Simulation summary

Calculations on Ca on Rh's site at the coherent twin boundary on (111) in Rh in Fm-3m with PBEsol on r²SCAN geometries (remark: not checked against measurements) yield a segregation energy at the site closest to the fault plane (negative = bound) of -0.085 eV and a minimum segregation energy among sites near the fault, negative if attractive of -0.104 eV.
With r²SCAN, we obtain for substitutional Ge on the Ir site at the (111) intrinsic stacking fault in iridium in Fm-3m, No. 225 (remark: not checked against measurements) a segregation energy at the site closest to the fault plane (negative = bound) of -0.268 eV.